Simulation summary

r2SCAN+D3(BJ) run on Cs1 F4 Mg1 Rb1 (I4mm) finished: directionally averaged hole effective mass (harmonic mean) = 1.984 m_e
PBEsol+DMFT run on B2 Co1 Re1 (Amm2) finished: maximum dynamically screened moment of a d shell in the paramagnetic state = 0.159 μB, maximum equal-time d-shell moment = 1.415 μB, QP mass enhancement = 1.205
DFT-r2SCAN run on Co1 Fe1 Ga1 V1 (F-43m) (remark: doubtful) finished: N(E) within ~0.2 eV of EF = 0.621 states/eV per atom, Fermi velocity averaged over the Fermi surface = 2.094 10⁵ m/s, spin polarization near EF = 56.20 %, max. atomic spin moment ms = 1.142 μB
TM run on Mn3 Mo1 Ru2 (P4/mmm) (remark: doubtful) finished: formation energy per atom = 0.07 eV/atom